[PBEsol on HSE06 geometries] 3C-SiC [F-43m], Be-on-Si substitution (Be_Si), 3C polytype, charge 0, spin 1, about C2v symmetry, nucleus: Si with 4 C at 1.87 to 1.90 Å, 1.87 Å from the atom with the most spin, mean of 4 alike: integrated spin magnetization in the atom's Voronoi volume = 0.007 electrons
[PBEsol on HSE06 geometries] monoclinic HfO2 [P2_1/c], F–Lu defect pair (F_O–Lu_Hf), charge -1, spin 1/2, on the O site with 3 Hf at a mean 2.08 Å, about C1 symmetry, nucleus: Lu with 6 O at 2.14 to 2.32 Å and 1 F at 2.23 Å, part of the defect, 4.22 Å from the atom with the most spin: integrated spin magnetization in the atom's Voronoi volume = 0.001 electrons